Task: estimate the r2SCAN meta-GGA result for NbMoN in P3m1.
Answer: formation energy -0.54 eV atom⁻¹

Task: estimate the r2SCAN+SOC result for La3Pd2CuAl3 in P-62m (remark: doubtful: it includes the strain energy of another functional's geometry).
Answer: formation energy -0.70 eV atom⁻¹

Q: What does DFT-LDA give for γ-Ba4Ta2O9 in P63/m (remark: doubtful: it includes the strain energy of another functional's geometry)?
A: The formation energy is -3.27 eV atom⁻¹.

Q: What does r2SCAN+rVV10 give for CaMgO4 in P21/c (remark: doubtful: it includes the strain energy of another functional's geometry)?
A: The formation energy is -2.07 eV atom⁻¹.

Task: estimate the r2SCAN+rVV10 result for Sn4Bi2P in R-3m (remark: doubtful: it includes the strain energy of another functional's geometry).
Answer: formation energy 0.07 eV atom⁻¹

Task: estimate the OFR2 result for Al3InPAsSb2 in Amm2.
Answer: formation energy -0.30 eV atom⁻¹

Q: What does r2SCAN meta-GGA give for In2Ga3P4As in Imm2?
A: The formation energy is -0.43 eV atom⁻¹.

Task: estimate the r2SCAN+rVV10 result for MgTiO3 in P-1.
Answer: formation energy -3.13 eV atom⁻¹
In experiments on MgTiO3 (geikielite, rhombohedral, R-3), the formation enthalpy is -1573 kJ/mol, or -3.2601 eV/atom (298 K).

Q: What does GGA-PBEsol give for Cs4CuNi3As4 in P1?
A: The formation energy is -0.32 eV atom⁻¹.

Task: estimate the GGA-PBEsol result for Fe2AsPSe2 in P21.
Answer: formation energy -0.45 eV atom⁻¹

Q: What does DFT-LDA give for Tl2HgSe2 in Pbam?
A: The formation energy is -0.27 eV atom⁻¹.

Q: What does r2SCAN meta-GGA give for Sc2Hf2Co3 in R-3m?
A: The formation energy is -0.20 eV atom⁻¹.

Q: What does r2SCAN meta-GGA give for InGa3Al4SbAs7 in P1?
A: The formation energy is -0.47 eV atom⁻¹.

Task: estimate the r2SCAN meta-GGA result for KSn2S4 in Cm.
Answer: formation energy -0.77 eV atom⁻¹

Q: What does SCAN+rVV10 give for MgCdHgTe3 in Cm (remark: doubtful: it includes the strain energy of another functional's geometry)?
A: The formation energy is -0.50 eV atom⁻¹.

Q: What does r2SCAN+D3(BJ) give for ordered Nb2Se0.25S0.75 in I4mm?
A: The formation energy is -0.78 eV atom⁻¹.

Q: What does MACE-MPA-0 (machine-learned potential) give for Ti4MnTe4 in I4/m?
A: The formation energy is -0.63 eV atom⁻¹.

Q: What does r2SCAN+rVV10 give for MgV2O4 in P3m1?
A: The formation energy is -2.78 eV atom⁻¹.

Q: What does GGA-PBEsol give for TiCu2Ag2Al in Amm2?
A: The formation energy is -0.12 eV atom⁻¹.

Task: estimate the DFT-LDA result for ordered Ba0.5Sr0.5Te in R3m (remark: doubtful: it includes the strain energy of another functional's geometry).
Answer: formation energy -1.71 eV atom⁻¹

Q: What does GGA-PBEsol give for TaNbMnRu3 in I4/mmm?
A: The formation energy is -0.19 eV atom⁻¹.

Q: What does GGA-PBEsol give for NiAuSn8Sb10 in Cmmm?
A: The formation energy is 0.02 eV atom⁻¹.

Q: What does r2SCAN meta-GGA give for Cs2NaFeH6 in P-3m1 (remark: doubtful: it includes the strain energy of another functional's geometry)?
A: The formation energy is -0.17 eV atom⁻¹.

Task: estimate the MACE-MPA-0 (machine-learned potential) result for Co8In in I4/mmm.
Answer: formation energy 0.09 eV atom⁻¹